DFT results

Crystal, System, Method, Remark, "C 1s CLS (zero at C attached to H, 2 C and Mg in gas-phase Mg(Cp)2) [eV]", "Initial-state part of the C 1s shift (relative to C bonded to H, 2 C and Mg in gaseous MgCp2) [eV]", "Final-state (screening) part of the C 1s shift (relative to C bonded to H, 2 C and Mg in gaseous MgCp2) [eV]"
"dried amorphous SiO2, with strained, exposed Si and 1.4 free OH per nm²", "C atom (in C5H5Mg; bonded to H, 2 C and Mg; one of 5 alike) of reacted MgCp2 (split into C5H5Mg (on O) and C5H5 (on Si)), coverage 0.69 per nm²", r2SCAN ΔSCF on r2SCAN+rVV10 geometries, "not checked against measurements; one small patch, and a learned potential made the glass; the surface is metastable, as it has a lower form; other products may be lower", 0.27, 0.75, -0.48